Formula	Space group	Case	Method	Remark	Result
divanadium nitride (V2N)	P-31m, #162	Na hopping between interstitial positions	r2SCAN meta-GGA	-	net Bader charge of the Na atom in the transition state 0.65 e; magnetic moment of Na at the transition state 0 μB; relaxation volume at the saddle point 14.6 Å³; closest Na-V contact in the saddle-point configuration 2.20 Å; closest Na-N contact in the saddle-point configuration 2.27 Å
AlMo3	Pm-3n, #223	Na_Mo center	r2SCAN meta-GGA	-	QTAIM atomic charge q(Na) 0.72 e; magnetic moment on the Na atom 0 μB; V_rel 4.3 Å³; nearest Na–Mo separation 2.55 Å; nearest Na–Al separation 2.76 Å
substitutional Na on the Pd site in amorphous Pd80Si20	-	site-averaged	r2SCAN meta-GGA	a learned potential made the glass	electrons lost by Na according to Bader charge analysis 0.78 e; volume assigned to sodium by Bader partitioning of the charge density 7.1 Å³; local magnetic moment of Na 0 μB; shortest interatomic distance from Na 2.67 Å
titanium silicon carbide (Ti3SiC2)	P6_3/mmc, #194	Na_Ti center, most stable of the symmetry-inequivalent sites	r2SCAN meta-GGA	-	QTAIM atomic charge q(Na) 0.79 e; magnetic moment on the Na atom 0 μB; V_rel 8.9 Å³; nearest Na–C separation 2.41 Å; nearest Na–Si separation 2.83 Å; nearest Na–Ti separation 3.10 Å
titanium carbide (TiC)	Fm-3m, #225	Na_Ti center	r2SCAN meta-GGA	-	QTAIM atomic charge q(Na) 0.79 e; magnetic moment on the Na atom 0 μB; V_rel 5.1 Å³; nearest Na–C separation 2.28 Å
interstitially incorporated Na in amorphous HfO2	-	charge state q = +1, lowest-energy site per supercell, averaged over supercells	r2SCAN meta-GGA	a learned potential made the glass	electrons lost by Na according to Bader charge analysis 0.87 e; total magnetisation 0.0 μB
one Na atom adsorbed on 4% biaxially tensile-strained free-standing pristine graphene	-	adsorbed state, relaxed	r²SCAN+rVV10	-	electrons lost by Na according to Bader charge analysis 0.92 e; closest Na–C distance 2.64 Å
niobium nitride (NbN)	P-6m2, #187	Na diffusion by exchange with a vacancy, replacing niobium, with a niobium-site vacancy as its partner	r2SCAN meta-GGA	a structure wasn't relaxed in its final electronic state	net Bader charge of the Na atom in the transition state 0.78 e; magnetic moment of Na at the transition state 0.04 μB; relaxation volume at the saddle point -4.7 Å³; closest Na-N contact in the saddle-point configuration 2.18 Å; closest Na-Nb contact in the saddle-point configuration 2.48 Å